Calculated properties

| compound | symmetry | system | theory | remark | result |
|---|---|---|---|---|---|
| Ti5WMn4 | P4/mmm, no. 123 | - | DFT-r2SCAN | - | N(E) within ~0.2 eV of EF 1.106 states/eV per atom |
| CoNiP | P4/nmm, no. 129 | (100) in-plane biaxial strain of +3% | HSEsol | doubtful: the average over energy may be far from the value at the Fermi level itself, and can even change the other way | N(E) within ~0.2 eV of EF 0.086 states/eV per atom |
| BaNiBiO6 | P312 | on the lattice of BaPtBiO6 | DFT-PBEsol | - | spin polarization near EF -81.79 %; maximum atom-resolved spin moment 0.237 μ_B |
| Ni3Ag6Sn2Bi | P3m1, no. 156 | using the Ni3Cu6Sn2Bi cell parameters | DFT-HSE06 | - | calculated band gap 0.00 eV |
| BaPd2Cd | Pmmn, no. 59 | using the BaPd2Ga cell parameters | TM | - | N(E) within ~0.2 eV of EF 0.394 states/eV per atom |
| RbTlSc2Te4 | P-6m2, no. 187 | - | HSEsol | - | calculated min. direct gap 1.813 eV; harmonic average of the effective mass of holes over crystal directions 0.406 m_e |
| TaMoIrRh | Pmmm, no. 47 | - | PET-OMat-S (machine-learned potential) | - | lowest optical-branch frequency at the BZ center (negative for an imaginary mode) 101.6 cm⁻¹ |
| orthorhombic ZnSiN2 | Pna21 | +1.8% shear strain between [100] and [010] | DFT-PBEsol | - | calculated min. direct gap 3.588 eV |
| PtNi7 | P-6m2, no. 187 | +0.5% strain applied along the [11-20] axis | SevenNet-0 (machine-learned potential) | - | volume 11.5 Å³ per atom |
| Ba3CaIr2O8 | P-3m1 | - | DFT-HSE06 | - | net magnetization 0.14 μB per atom |
| Ni2InSn | Ama2, no. 40 | 4 GPa | DFT-PBEsol | - | N(E) within ~0.2 eV of EF 0.480 states/eV per atom |
| Ta2NbMo3 | I4/mmm, no. 139 | I4/mmm ordering, 56% unlike pairs | DFT-PBEsol | - | N(E) within ~0.4 eV of EF 0.729 states/eV per atom; energy relative to the P4/mmm ordering 0.615 meV atom⁻¹ |
| Sb2SSeTe | C2/m, no. 12 | - | PET-OMat-S+D3(BJ) (machine-learned potential) | - | modulus of rigidity (Hill average) 15.76 GPa; E_Hill 40.08 GPa; Poisson's ratio νH in the Hill approximation 0.272 |
| Ta5Cr2 | R-3m | -0.75% biaxial strain in the (0001) plane | DFT-PBEsol | - | volume 15.7 Å³ per atom |
| Co3Pt8 | C2/m | - | SevenNet-l3i5 (machine-learned potential) | - | ΔEf -0.07 eV atom⁻¹ |
| C16H2Br2F10N4 | P-1, no. 2 | - | GW (G0W0 from HSE06) | - | calculated min. direct gap 4.916 eV |
| BiGaCl6 | R-3, no. 148 | - | DD-r²SCANH | - | calculated band gap 4.25 eV |
| NbW2Mo3Co7 | R3m | -3.6% biaxial strain in the (0001) plane, other dimensions held | DFT-PBEsol | - | net magnetization 0.00 μB per atom |
| Ca2Rh3Zn | R-3m, no. 166 | - | SCAN | - | N(E) within ~0.2 eV of EF 0.845 states/eV per atom |
| HfTi3N2 | P4mm, no. 99 | - | rSCAN | - | calculated band gap 0.00 eV |
| La8As2Te4SeS | C2/m, no. 12 | - | BEEF-vdW | - | ΔEf -1.74 eV atom⁻¹ |
| VFe | P4/nmm | - | r²SCAN-L | doubtful | ΔEf -0.14 eV atom⁻¹ |
| Ba2LaSbO6 | R-3 | -1.5% biaxial strain in the (0001) plane | DFT-PBEsol | - | cell parameter a 6.023 Å; unit-cell edge length c 14.99 Å; volumetric mass density 6.680 g/cm3; average nearest-neighbor distance ⟨dNN⟩ 2.173 Å; minimum distance from O to its nearest neighbors 1.999 Å; longest O bond length in the first coordination shell 1.999 Å |
| TiSn4S4Se6 | P3m1 | - | HSE06+D3(BJ) | - | calculated min. direct gap 1.090 eV; median photon energy of the optical transitions 5.019 eV |